Computed values

amorphous In-Zn oxide (In:Zn = 5:1), O atom (bonded to 2 In and 2 Zn; 3.64 Å from the defect) at interstitial H (charge +1; as a hydroxyl; nearest metals Zn at 2.5 Å, In at 2.6 Å, In at 2.6 Å, In at 3.0 Å and Zn at 3.2 Å) / HSE06 on r²SCAN geometries (remark: such values missed their lab check; a learned potential made the glass; the sign means little, as η is near 1) / C_Q(¹⁷O) -1.76 MHz
amorphous Ga-Zn-O with Ga:Zn = 5:1, O atom (bonded to 3 Ga and 1 Zn at 1.85 to 2.45 Å), defect-free, quenched sample 3 / LAK on r²SCAN geometries (remark: such values missed their lab check; a learned potential made the glass) / C_Q(¹⁷O) 3.70 MHz
amorphous 2:1:2 indium-gallium-zinc oxide, O atom (bonded to 3 In and 1 Zn; 3.62 Å from the defect) at an O vacancy with one H 3.5 Å away (charge -1; as H on metal; the missing O was bonded to 1 In, 1 Ga and 1 Zn; the metals nearest to the vacant site are Zn at 1.7 Å, In at 1.9 Å, In at 2.4 Å, Zn at 3.3 Å and In at 3.4 Å) / r2SCAN (remark: such values missed their lab check; a learned potential made the glass; it may ionize in a larger cell; metals trap two of the electrons, and in HSE06 such forms are almost never as stable as charge +1; the sign means little, as η is near 1) / C_Q(¹⁷O) -2.09 MHz / EFG asymmetry parameter η 0.99
amorphous In-Zn-O with In:Zn = 1:2, O atom (bonded to 1 In and 3 Zn; 3.06 Å from the defect) at an O vacancy holding one H (charge -1; as H on metal; the missing O was bonded to 4 Zn; nearest metals Zn at 1.7 Å, Zn at 1.8 Å, Zn at 2.3 Å, Zn at 3.2 Å and Zn at 3.4 Å) / r2SCAN (remark: such values missed their lab check; a learned potential made the glass; it may ionize in a larger cell; metals trap two of the electrons, and in HSE06 such forms are almost never as stable as charge +1; includes a lasting rearrangement of the glass) / C_Q(¹⁷O) 2.43 MHz / EFG asymmetry parameter η 0.68
amorphous 5:1:6 indium-gallium-zinc oxide, O atom (bonded to 2 In and 1 Zn; to 2 In and 2 Zn without the defect; 2.60 Å from the defect) at interstitial H (charge -1; as H on metal; nearest metals Zn at 1.6 Å, In at 2.0 Å, Zn at 2.4 Å, Zn at 2.6 Å and Zn at 3.2 Å) / HSE06 on r²SCAN geometries (remark: such values missed their lab check; a learned potential made the glass; usually not the lowest form at this charge; includes a lasting rearrangement of the glass) / C_Q(¹⁷O) 4.18 MHz
amorphous In-Ga oxide (In:Ga = 1:5), O atom (bonded to 4 Ga; 3.86 Å from the defect) at interstitial H (charge -1; as a hydroxyl; nearest metals Ga at 2.2 Å, In at 2.6 Å, Ga at 2.8 Å, Ga at 2.8 Å and Ga at 3.1 Å) / HSE06 on r²SCAN geometries (remark: such values missed their lab check; a learned potential made the glass; metals trap two of the electrons, and in HSE06 such forms are almost never as stable as charge +1; includes a lasting rearrangement of the glass) / C_Q(¹⁷O) -2.55 MHz
amorphous 1:3:2 indium-gallium-zinc oxide, O atom (bonded to 2 Ga and 1 Zn; 2.96 Å from the defect) at interstitial H (charge -1; as H on metal; nearest metals Zn at 1.8 Å, In at 2.0 Å, Zn at 2.0 Å, Ga at 3.1 Å and Zn at 3.6 Å) / HSE06 on r²SCAN geometries (remark: such values missed their lab check; a learned potential made the glass; usually not the lowest form at this charge; includes a lasting rearrangement of the glass) / C_Q(¹⁷O) 5.21 MHz
amorphous 5:1:3 indium-gallium-zinc oxide, O atom (bonded to 3 In and 1 Zn; 2.77 Å from the defect) at an O vacancy holding one H (charge -1; as H on metal; the missing O was bonded to 3 In and 1 Zn; nearest metals In at 1.6 Å, In at 2.0 Å, Zn at 2.1 Å, In at 2.7 Å and In at 3.4 Å) / LAK on r²SCAN geometries (remark: such values missed their lab check; a learned potential made the glass; it may ionize in a larger cell; metals trap two of the electrons, and in HSE06 such forms are almost never as stable as charge +1; the sign means little, as η is near 1) / C_Q(¹⁷O) -2.44 MHz
amorphous 3:2:1 indium-gallium-zinc oxide, O atom (bonded to 2 In, 1 Ga and 1 Zn; 3.75 Å from the defect) at interstitial H (charge -1; as a hydroxyl; nearest metals In at 2.5 Å, In at 2.6 Å, Ga at 2.6 Å, In at 2.6 Å and In at 2.8 Å) / HSE06 on r²SCAN geometries (remark: such values missed their lab check; a learned potential made the glass; it may ionize in a larger cell; metals trap two of the electrons, and in HSE06 such forms are almost never as stable as charge +1; the sign means little, as η is near 1) / C_Q(¹⁷O) 2.06 MHz
amorphous In-Ga oxide (In:Ga = 1:1), O atom (bonded to 1 In and 3 Ga; 3.34 Å from the defect) at interstitial H (charge +1; as a hydroxyl; nearest metals Ga at 2.4 Å, Ga at 2.5 Å, In at 2.6 Å, In at 2.6 Å and In at 2.7 Å) / HSE06 on r²SCAN geometries (remark: such values missed their lab check; a learned potential made the glass) / C_Q(¹⁷O) 1.87 MHz
amorphous In-Zn-O with In:Zn = 1:5, O atom (bonded to 1 In and 3 Zn at 1.95 to 2.13 Å), defect-free, quenched sample 5 / LAK on r²SCAN geometries (remark: such values missed their lab check; a learned potential made the glass) / C_Q(¹⁷O) -2.33 MHz
amorphous Ga-Zn-O with Ga:Zn = 2:1, O atom (bonded to 3 Ga at 1.82 to 1.97 Å), defect-free, quenched sample 8 / r²SCAN with semicore states (remark: such values missed their lab check; a learned potential made the glass) / C_Q(¹⁷O) 6.09 MHz
amorphous 2:3:1 indium-gallium-zinc oxide, O atom (bonded to 1 In and 2 Ga; 3.03 Å from the defect) at interstitial H (charge -1; as H on metal; nearest metals Zn at 1.6 Å, Zn at 1.8 Å, In at 2.6 Å, Ga at 3.1 Å and Ga at 3.4 Å) / r2SCAN (remark: such values missed their lab check; a learned potential made the glass; usually not the lowest form at this charge; includes a lasting rearrangement of the glass) / C_Q(¹⁷O) 4.35 MHz / EFG asymmetry parameter η 0.40
amorphous In-Ga-Zn oxide (In:Ga:Zn = 2:1:3), O atom (bonded to 4 Zn; 3.03 Å from the defect) at interstitial H (charge +1; as a hydroxyl; nearest metals Ga at 2.4 Å, In at 2.5 Å, Zn at 2.6 Å, Zn at 2.7 Å and In at 3.2 Å) / r2SCAN (remark: such values missed their lab check; a learned potential made the glass; includes a lasting rearrangement of the glass) / C_Q(¹⁷O) 1.72 MHz / EFG asymmetry parameter η 0.87
amorphous In-Ga-Zn oxide (In:Ga:Zn = 1:2:1), O atom (bonded to 3 In and 1 Zn; 3.49 Å from the defect) at interstitial H (charge -1; as a hydroxyl; nearest metals Ga at 2.5 Å, In at 2.7 Å, In at 3.0 Å, Ga at 3.1 Å and Zn at 3.1 Å) / HSE06 on r²SCAN geometries (remark: such values missed their lab check; a learned potential made the glass; it may ionize in a larger cell; metals trap two of the electrons, and in HSE06 such forms are almost never as stable as charge +1) / C_Q(¹⁷O) 1.74 MHz
amorphous Ga-Zn-O with Ga:Zn = 1:1, O atom (bonded to 1 Ga and 2 Zn; 3.42 Å from the defect) at an O vacancy holding two H (charge +2; as one H on metal and a hydroxyl; the missing O was bonded to 2 Ga and 1 Zn; nearest metals Zn at 1.7 Å, Ga at 1.8 Å, Ga at 3.0 Å, Ga at 3.1 Å and Ga at 3.6 Å) / r2SCAN (remark: such values missed their lab check; a learned potential made the glass; includes a lasting rearrangement of the glass) / C_Q(¹⁷O) 4.37 MHz / EFG asymmetry parameter η 0.51